Calculated properties

compound	space group	system	method	result
Mg2VN3	Cmc21	at 600 K	r²SCAN	lattice contribution to the thermal conductivity parallel to a 14 W m⁻¹ K⁻¹; lattice thermal conductivity κl in the b direction 16 W m⁻¹ K⁻¹; κ_lat (c axis) 18 W m⁻¹ K⁻¹
tetragonal Cr1 Hf1 Nb1 O6	P42nm	-	r2SCAN+U and HSE06	maximum longitudinal piezoelectric stress coefficient 0.40 C m⁻²; largest longitudinal piezoelectric charge coefficient 1.2 pC/N; maximum piezoelectric strain constant in shear 2.3 pC/N; magnitude of dh 1.6 pC/N; maximum longitudinal piezoelectric voltage coefficient g33* 4.8 mV m/N; square of the maximum thickness-mode electromechanical coupling factor 0.2 %
pyrochlore Sm2Tc2O7	-	T/K = 600	r²SCAN	lattice contribution to the thermal conductivity 2.2 W m⁻¹ K⁻¹; lattice contribution to thermal conductivity in the isotopically pure limit 2.2 W m⁻¹ K⁻¹; lattice thermal conductivity at a grain size of 100 nm 1.8 W m⁻¹ K⁻¹; phonon thermal diffusivity Dph 0.72 mm²/s; constant-volume heat capacity 3.06 MJ/(m³ K); specific-heat-weighted anharmonic phonon linewidth in percent of frequency 7.2
NaAlP2S6	Fdd2	holes	HSE06 + spin-orbit coupling	thermoelectric power (TEP) at 300 K with doping of 1e+18 per cubic centimetre 753 μV/K; thermoelectric power (TEP) at 300 K with doping of 1e+19 per cubic centimetre 555 μV/K; thermoelectric power (TEP) at 300 K with doping of 1e+20 per cubic centimetre 356 μV/K; thermoelectric power (TEP) at 300 K with doping of 1e+21 per cubic centimetre 154 μV/K